At the PBEsol level, Zr2GeSiO8 (space group I-4) shows a formation energy of -2.91 eV/atom.